RhPd2Sb4 (space group C2/m) was studied in r2SCAN, where its states at Fermi level with spin-orbit coupling equals 0.37 per eV per atom. Within r2SCAN, YRh6Sb4 (space group P-6m2) is found to have a states at Fermi level with spin-orbit coupling of 0.50 per eV per atom. Within r2SCAN, Ti4Sn2CO (space group P-3m1) is found to have a states at Fermi level with spin-orbit coupling of 0.60 per eV per atom. Within r2SCAN, Gd2Au (space group Pnma) is found to have a states at Fermi level with spin-orbit coupling of 0.74 per eV per atom. HfCoRhSn (space group F-43m) was studied in r2SCAN, where its states at Fermi level with spin-orbit coupling equals 0.15 per eV per atom. BaIr2GeAs (space group I4mm) was studied in r2SCAN, where its states at Fermi level with spin-orbit coupling equals 0.40 per eV per atom. SrAu2ZnIn (space group I-4m2) was studied in r2SCAN, where its states at Fermi level with spin-orbit coupling equals 0.48 per eV per atom. WNi6Pt5 (space group Immm) was studied in r2SCAN, where its states at Fermi level with spin-orbit coupling equals 0.91 per eV per atom and its cohesive energy with spin-orbit coupling equals 5.18 eV/atom.